Simulation summary

When orthorhombic InSnBr2Cl [Imm2, no. 44] is calculated with r²SCAN+rVV10, the energy of formation is -0.88 eV/atom.

When Ca2CrRuO6 [C2/m] is calculated with r²SCAN+U, the electron mass (at 4° from the normal to the bc plane) is 0.74 m_e, the electron mass (at 4° from c) is 1.9 m_e and the electron mass (along b) is 2.1 m_e.